formula; space group; method; Hill shear modulus [GPa]; E_Hill [GPa]; C11 [GPa]; C12 [GPa]; C13 [GPa]; C33 [GPa]
Co₃GeAl₂; #123; MACE-MPA-0 (machine-learned potential); 91.45; 237.1; 279.0; 158.1; 145.3; 288.8